DFT results

- (001) face of silicon (2×1 structure, rest of the surface covered with H), band of the C-C stretch of CH bonded to C and Si (one mode per cell) at the reacting site after the step C2H2(g) → C2H2* (at the two atoms of one dimer (bare Si and bare Si)), 2.4 nm² cell: DFT (PBEsol) (remark: not checked against measurements; the product may have lower forms; rough, from few k-points) infrared intensity (per cell, summed over both in-plane directions) 0.0 km/mol
- GeO2 on Ge(001) (model 2), Ge atom (bonded to 1 O at 1.83 Å and 3 Ge at 2.46 to 2.64 Å; 2.6 Å from the defect's centre; 0.5 Å into the Ge from the interface) at a Ge dangling bond (backed by two O and one Ge) (charge -1; 1.5 Å into the amorphous GeO2 from the interface) in a stack: HSE06 hybrid DFT (remark: one small model of the interface) intrinsic-atomic-orbital (IAO) charge of Ge (ground state) 0.44 e
- AlAs (aluminum arsenide), substitutional H on the As site, charge +2, H relaxed off the site, no free-carrier scattering, 1e20 defects/cm³: r2SCAN + T-matrix and Boltzmann transport (remark: this method missed its lab check on dopants that give free carriers; the defect's scattering is probably a little low) mean phonon-defect scattering rate (0.5 THz) 0.099 ns⁻¹, mean phonon-defect scattering rate (1 THz) 1.8 ns⁻¹, mean phonon-defect scattering rate (1.5 THz) 12 ns⁻¹, mean phonon-defect scattering rate (2 THz) 58 ns⁻¹, mean phonon-defect scattering rate (3 THz) 100 ns⁻¹, mean phonon-defect scattering rate (4 THz) 110 ns⁻¹
- NiAl (nickel monoaluminide) (Pm-3m, cubic), freestanding 3-nm-thick (100)-oriented thin film, 21 atomic layers, both faces Al-terminated: PBEsol on rescaled r2SCAN geometries density of states at the Fermi level 0.459 states/(eV atom)